formula	space group	system	theory	remark	result
SrGaBi	Pnma	(110) surface, 8.4 Å film	HSE	-	calculated band gap Eg 0.00 eV
Sn2ZnO3	Pmn21	sheet, 1 layer	HLE16	doubtful	directional harmonic mean hole mass ⟨1/mh*⟩⁻¹ 2.857 m0
NaLiTiF6	P312	-	SevenNet-0 (machine-learned potential)	-	mean atomic volume 12.0 Å3/atom
tetragonal Al₂CaCu₂	I4/mmm, No. 139	Ge replacing Al, on 1 of 10 sublattice sites	r²SCAN	-	substitution energy E_sub -0.08 eV
tetragonal BiLiSr	P4/nmm, No. 129	-	r²SCAN	-	mean atomic volume 29.3 Å3/atom
SnNi2Se3	P-3m1	-	GGA-PBEsol	-	formation enthalpy -0.35 eV atom⁻¹
Mg2RhAl4Ge2	C2/m	Zn substituting for Al, 1 in 16	r²SCAN	-	density of states N(E) averaged over approximately EF ± 0.4 eV 0.167 states/eV per atom
monoclinic Al₃Cu₂Sr₄	C2/m, No. 12	(110) surface, 11.7 Å thick	r2SCAN+SOC	doubtful: it includes the strain energy of another functional's geometry	surface energy 0.77 J/m²
orthorhombic AsGa₃NP	Imm2, No. 44	(010) surface, 3.7 Å thick	HSE	-	ionization energy 5.14 eV
cubic CmO₂	Fm3̄m, No. 225	(111) surface, 9.3 Å thick	PBEsol+SOC	doubtful	density of states N(E) averaged over approximately EF ± 0.2 eV 0.622 states/eV per atom
MgNiO3	R-3	(0001) surface, 4.5 Å film	HISS	-	calculated smallest direct gap 4.034 eV
tetragonal CoIn₅La	P4/mmm, No. 123	Y replacing La, on 1 of 4 sublattice sites	HSE	-	density of states N(E) averaged over approximately EF ± 0.4 eV 0.337 states/eV per atom
copper molybdate-III	-	Ti replacing Cu, on 1 of 4 sublattice sites	r²SCAN	not the ground state	lattice parameter along the a axis 4.648 Å; unit-cell edge length b 4.886 Å; unit-cell edge length c 5.749 Å; doped-site bond distance d_avg, averaged over the 4 nearest neighbours 1.911 Å; relative change in mean atomic volume -2.264 %
monoclinic MoTa₃W₁₂	C2/m, No. 12	Zr replacing W (site 5 of 6), on 1 of 36 sublattice sites	r2SCAN+D3(BJ)+SOC	-	density of states N(E) averaged over approximately EF ± 0.4 eV 0.402 states/eV per atom
AlGaMn₄	-	(100)-oriented film, t_film ≈ 8 Å, surface ∥ parent {110}_tet	GGA-PBEsol	doubtful	WF 4.86 eV
tetragonal manganese aluminum boride (Mn₂AlB₂)	P4/mbm, No. 127	Ti replacing Mn, on 1 of 12 sublattice sites	GGA-PBEsol	-	substitution energy E_sub -0.13 eV
thortveitite-type indium disilicate	-	W replacing In, on 1 of 6 sublattice sites	HSE	-	substitution energy E_sub 1.87 eV
rock-salt InN	Fm-3m	neutral Co interstitial, 32-atom cell, from the pure elements	HSE	doubtful: it includes the strain energy of another functional's geometry	defect formation energy 4.58 eV
trigonal Co₈InZr₃	P3m1, No. 156	Hf replacing Zr (next to 12 Co and 4 Zr), Hf doping level: 11.1%	SOGGA11	-	density of states N(E) averaged over approximately EF ± 0.4 eV 1.327 states/eV per atom; spin polarisation in the vicinity of the Fermi level -16.18 %; net spin magnetisation per cell 10.29 μB; highest spin moment of any atom 0.550 μB
orthorhombic HgMg₃S₄	Cmmm, No. 65	neutral Mg monovacancy (site 2 of 2), vs. pure elements, 32 atoms/cell	GGA-PBEsol	-	defect formation energy 4.54 eV
tetragonal AlCaPt₂Sc	I4̄m2, No. 119	(100) surface, 6.2 Å thick	r2SCAN+SOC	-	WF 3.54 eV
Fe2PtPdNi2	P4/mmm	(110) surface, 3.7 Å film	HISS	-	density of states N(E) averaged over approximately EF ± 0.2 eV 0.312 states/eV per atom; highest spin moment of any atom 3.410 μB
Sr2ZnWO6	I4/m	(100) surface, 11.1 Å film	vdW-DF3-opt1	doubtful: it includes the strain energy of another functional's geometry	surface energy 1.31 J/m²
LaCu7O12	Im-3	neutral La-on-Cu antisite (6-fold site), 40-atom cell	PBEsol+DMFT	-	largest long-lived d-shell local moment in the paramagnetic state 0.143 μB; largest instantaneous d-electron local moment 0.994 μB
rhombohedral IrSnSrZn	R3m, No. 160	In replacing Sn, on 1 of 8 sublattice sites	GGA-PBEsol	-	substitution energy E_sub 0.46 eV
PtCo2Rh3Al6	Cmmm	-	r²SCAN	-	density of states N(E) averaged over approximately EF ± 0.4 eV 0.282 states/eV per atom; spin polarisation in the vicinity of the Fermi level 42.74 %; highest spin moment of any atom 0.914 μB
orthorhombic Hf₃NTi	Amm2, No. 38	-	r²SCAN	-	mean atomic volume 17.6 Å3/atom
lithium niobate-type magnesium titanate	-	P replacing Mg, on 1 of 8 sublattice sites	MS0	-	net spin magnetisation per cell 0.999 μB; highest spin moment of any atom 0.238 μB
orthorhombic Al₅AuPtSr	Imm2, No. 44	(100) surface, 10.3 Å thick	HSE	doubtful: it includes the strain energy of another functional's geometry	surface energy 1.23 J/m²
tetragonal CuHfTi	P4/nmm, No. 129	-	r2SCAN+rVV10	-	mean atomic volume 16.7 Å3/atom
NiScSn	-	(100)-oriented film, thickness of about 10 Å, with substitution of the outermost Sn by Si	GGA-PBEsol	-	average distance from each atom to its closest neighbor 2.512 Å; separation of the outermost nuclei along the surface normal 8.569 Å; nearest-neighbor distance between a substituted site and the rest of the film 2.290 Å
Hf6CuZn5	Immm	-	r²SCAN	-	formation enthalpy -0.20 eV atom⁻¹